First-principles data

## Cd2SnPbGe2P2As2 in #1, -0.8% equibiaxial strain in (100)
r2SCAN-L results
calculated band gap: 0.00 eV

## Ag2VPO6 in #12, +1% equibiaxial strain in (010)
GLLB-SC results
calculated band gap: 3.33 eV

## Cd2MgSeTe2 in P3m1
HSE12 results
calculated band gap: 1.66 eV

## SnSiS4 in #82
PBEsol results
calculated band gap: 2.13 eV